DFT results

| Compound | Space group | Case | Theory | Result |
|---|---|---|---|---|
| Ba2Mn3Sb2O2(001) surface | I4/mmm | terminated by a half-occupied layer of Ba over MnO2 and, on the other side, terminated by a half-occupied layer of Ba over Sb | r²SCAN | average surface energy 0.87 J/m²; average isotropic surface stress (positive = tensile) 0.2 N/m |
| Rh2MnGa(100) surface | Fm-3m | terminated by 2 Rh over MnGa and, on the other side, terminated by MnGa over 2 Rh | r²SCAN | average surface energy 2.36 J/m²; average isotropic surface stress (positive = tensile) 1.2 N/m |
| half-Heusler TiNiSn(111) surface | - | terminated by Sn over Ni and, on the other side, terminated by Ti over Ni | r²SCAN | average surface energy 1.86 J/m²; average isotropic surface stress (positive = tensile) 0.5 N/m |
| cubic La2O3(110) surface | Ia-3 | terminated by LaO2 over O and, on the other side, terminated by La4O6 over LaO2 | r²SCAN | average surface energy 0.92 J/m²; occupied surface-state energy referenced to the valence band top 0.28 eV; energy of the lowest unoccupied surface state below the CBM 0.40 eV; average isotropic surface stress (positive = tensile) 0.2 N/m |
| Ca2NiAl3(10-11) surface | P63/mmc | terminated by a half-occupied layer of Ca over Al and, on the other side, terminated by a half-occupied layer of Ca over Ca and 2 Al | r²SCAN | average surface energy 1.11 J/m²; average isotropic surface stress (positive = tensile) 1.3 N/m |
| NbFeGe | Amm2 | (010) surface, ending in NbFeGe over Fe and, on the other side, ending in Fe over Ge | r²SCAN | average surface energy 2.24 J/m²; average isotropic surface stress (positive = tensile) 2.9 N/m |
| PrAuIn | P-62m | (0001) surface, ending in Pr3Au over Au2In3 and, on the other side, ending in Au2In3 over Pr3Au | r²SCAN | average surface energy 1.21 J/m²; average isotropic surface stress (positive = tensile) 0.6 N/m |
| GdIn3(100) surface | Pm-3m | terminated by 2 In over GdIn and, on the other side, terminated by GdIn over 2 In | r²SCAN | average surface energy 0.87 J/m²; average isotropic surface stress (positive = tensile) 1.6 N/m |
| CuCr2O4(101) surface | I41/amd | terminated by a half-occupied layer of Cr over Cu | r²SCAN | average surface energy 1.67 J/m²; average isotropic surface stress (positive = tensile) -1.0 N/m |
| Ag2In2SeS3(110) surface | C2 | terminated by S over In and, on the other side, terminated by Ag over S | r2SCAN+rVV10 | average surface energy 0.54 J/m²; average isotropic surface stress (positive = tensile) -0.1 N/m |
| HoAgPb(0001) surface | P63mc | terminated by a half-occupied layer of Ho over Ag and, on the other side, terminated by a half-occupied layer of Ho over Pb | r²SCAN | average surface energy 1.20 J/m²; average isotropic surface stress (positive = tensile) -0.6 N/m |
| Zr5ZnSb3(10-11) surface | P63/mcm | terminated by Zn over Zr and, on the other side, terminated by Zr over Sb | r²SCAN | average surface energy 1.59 J/m²; average isotropic surface stress (positive = tensile) 1.7 N/m |
| Pd3B(0001) surface | P6322 | terminated by 3 Pd over B and, on the other side, terminated by B over 3 Pd | r²SCAN | average surface energy 1.51 J/m²; average isotropic surface stress (positive = tensile) 1.3 N/m |
| Nb5Ga3(110) surface | I4/mcm | terminated by 2 Nb over Ga and, on the other side, terminated by Nb2Ga2 over 2 Nb | r²SCAN | average surface energy 2.37 J/m²; average isotropic surface stress (positive = tensile) 3.0 N/m |
| ZnMnScS4(001) surface | Imma | terminated by 2 S over 2 Sc and, on the other side, terminated by Zn over Mn2S4 | r²SCAN | average surface energy 0.57 J/m²; average isotropic surface stress (positive = tensile) 1.4 N/m |
| EuAg5(10-11) surface | P6/mmm | terminated by EuAg2 over Ag and, on the other side, terminated by Ag over Ag and Ag | r²SCAN | average surface energy 0.92 J/m²; average isotropic surface stress (positive = tensile) 0.7 N/m |
| NiP(001) surface | Cmc21 | terminated by P over Ni and, on the other side, terminated by 2 P over 2 Ni | r²SCAN | average surface energy 1.31 J/m²; average isotropic surface stress (positive = tensile) 2.4 N/m |
| ZrPtZn5(100) surface | P4/mmm | terminated by ZrPtZn2 over 3 Zn and, on the other side, terminated by 3 Zn over ZrPtZn2 | r²SCAN | average surface energy 1.50 J/m²; average isotropic surface stress (positive = tensile) 0.4 N/m |
| Ti8S3(001) surface | C2/m | terminated by S (out of Ti2S) over Ti and, on the other side, terminated by 2 Ti (out of Ti2S) over S | r²SCAN | average surface energy 1.65 J/m²; average isotropic surface stress (positive = tensile) 0.4 N/m |
| Co13Ga3 | Amm2 | (111) surface, ending in Co6Ga2 over Co7Ga and, on the other side, ending in Co7Ga over Co6Ga2 | r²SCAN | average surface energy 1.97 J/m²; average isotropic surface stress (positive = tensile) 3.2 N/m |
| CaYPd4In2(10-10) surface | P-6m2 | terminated by CaPd2 over YPd2 and, on the other side, terminated by 2 In over YPd2 | r²SCAN | average surface energy 1.20 J/m²; average isotropic surface stress (positive = tensile) 1.1 N/m |
| ZrGa2 | Cmmm | (001) surface, ending in 3 Ga over Zr2Ga and, on the other side, ending in Zr2Ga over 3 Ga | r²SCAN | average surface energy 1.92 J/m²; average isotropic surface stress (positive = tensile) 1.3 N/m |
| Y4Ni3Pt(001) surface | Pm | terminated by Y over Ni and Pt and, on the other side, terminated by Y over Ni, Ni, Y, Y and Pt | r²SCAN | average surface energy 1.44 J/m²; average isotropic surface stress (positive = tensile) 1.7 N/m |
| La8IrSe4S3(10-11) surface | R-3m | terminated by Se (out of Se2S2) over 3 La (out of 4 La) and IrSe2S and, on the other side, terminated by La (out of 4 La) over SeS2 (out of Se2S2) and 4 La | r2SCAN+rVV10 | average surface energy 1.28 J/m²; average isotropic surface stress (positive = tensile) 0.0 N/m |
| Cr2TiTe4(001) surface | C2/m | terminated by a half-occupied layer of Cr over Te | r2SCAN+rVV10 | average surface energy 0.94 J/m²; average isotropic surface stress (positive = tensile) 0.1 N/m |
| Mn3Pd5(110) surface | Cmmm | terminated by MnPd over Pd and, on the other side, terminated by Pd over Mn | r²SCAN | average surface energy 1.78 J/m²; average isotropic surface stress (positive = tensile) 1.2 N/m |
| Cu3Sn(130) surface | Cmcm | terminated by a half-occupied layer of Sn over Cu and, on the other side, terminated by Cu over a half-occupied layer of Sn and 2 Cu | r²SCAN | average surface energy 1.02 J/m²; average isotropic surface stress (positive = tensile) 1.7 N/m |
| URhSn(11-21) surface | P-62m | terminated by RhSn over U and, on the other side, terminated by 2 Rh over 2 U | r²SCAN | average surface energy 1.15 J/m²; average isotropic surface stress (positive = tensile) 1.3 N/m |
| Bi3RuO7(001) surface | C2221 | terminated by Bi2O3 over 2 O and, on the other side, terminated by 2 O over BiRu | r²SCAN | average surface energy 0.53 J/m²; average isotropic surface stress (positive = tensile) 0.2 N/m |
| CaIn5O8(111) surface | F-43m | terminated by In over Ca and, on the other side, terminated by In over 3 O | r²SCAN | average surface energy 0.80 J/m²; average isotropic surface stress (positive = tensile) 1.1 N/m |
| Zn2SnSiP4(001) surface | I-4 | terminated by a half-occupied layer of ZnSn over 2 P | r²SCAN | average surface energy 1.07 J/m²; energy of the lowest unoccupied surface state below the CBM 0.31 eV; average isotropic surface stress (positive = tensile) 2.2 N/m |
| Mn3Co(101) surface | I4/mmm | terminated by Mn over Mn, Mn and Co and, on the other side, terminated by Mn over Mn and Co | r²SCAN | average surface energy 2.20 J/m²; average isotropic surface stress (positive = tensile) 1.7 N/m |